Computed values

Calculations on Na2SnB2O6 (space group R-3) with r2SCAN meta-GGA yield an incompressibility of 94 GPa.
Calculations on Pd3P (space group Pnma) with r2SCAN meta-GGA yield an incompressibility of 161 GPa.
Calculations on C20H36Sn2 (space group P-1) with r2SCAN+rVV10 yield an incompressibility of 11 GPa.
With r2SCAN+rVV10, we obtain for BiSbTe2S (space group R3m) an incompressibility of 31 GPa.
Calculations on NbCaN2 (space group R-3m) with r2SCAN meta-GGA yield an incompressibility of 206 GPa.
With r2SCAN meta-GGA, we obtain for ScLaSi (space group P4/nmm) an incompressibility of 65 GPa.
Calculations on V2MnSrNa2O8 (space group P2_1/c) with r2SCAN+U yield an incompressibility of 72 GPa.
Calculations on La2MoMnSi2C (space group Cm) with r2SCAN meta-GGA yield an incompressibility of 72 GPa.
With r2SCAN meta-GGA, we obtain for HfZrMnSi2 (space group C2/m) an incompressibility of 137 GPa.
Calculations on Zn6CuRh (space group Pmm2) with r2SCAN meta-GGA yield an incompressibility of 130 GPa.
With r2SCAN meta-GGA, we obtain for Ag8Te (space group I4/mmm) an incompressibility of 89 GPa.
Calculations on PdK3H5 (space group P4/mbm) with r2SCAN meta-GGA yield an incompressibility of 19 GPa.